{"compound": "trigonal W3RbO8", "space_group": "P-3m1, trigonal", "method": "r2SCAN", "formation energy [eV per atom]": -2.15}
{"compound": "orthorhombic Au3EuRb", "space_group": "Imm2, orthorhombic", "method": "r2SCAN", "formation energy [eV per atom]": -0.47}
{"compound": "CdBe3S4", "space_group": "P-43m", "method": "HSEsol", "calculated energy gap [eV]": 4.02}
{"compound": "Cs2NaCeCl6", "space_group": "Fm-3m", "method": "r²SCAN+rVV10", "remark": "the magnetic order is undecided", "total magnetic moment per atom [Bohr magnetons per atom]": 0.10}